First-principles data

| compound | case | theory | remark | result |
|---|---|---|---|---|
| regular Si-O bond near the Al₂O₃/Si(001) interface | 0.0 Å into the Si from interface 1, the upper (001) face of Si against Al2O3, total charge 0, reaction: Si-O + HF → Si-F + H-O | RPBE + transition-state theory with a kT/h prefactor | one path at one site in one model; not checked against measurements | lg(kf/s⁻¹), ZPE-corrected, at 125 °C -14.0; lg(kf/s⁻¹), ZPE-corrected, at 400 °C -2.8; log10(k_rev/s⁻¹) with zero-point energy correction at 125 °C 3.4; log10(k_rev/s⁻¹) with zero-point energy correction at 400 °C 7.5 |
| Ge dangling bond with three Ge back-bonds in the near-interface region of Ge(001) covered by GeO₂ | 0.9 Å into the Ge from interface 1, total charge 0, reaction: Ge-Cl + H2O → Ge-OH + HCl | HSE06 + transition-state theory with a kT/h prefactor | one path at one site in one model; not checked against measurements | lg(kf/s⁻¹), ZPE-corrected, at 125 °C 2.7; lg(kf/s⁻¹), ZPE-corrected, at 400 °C 7.1 |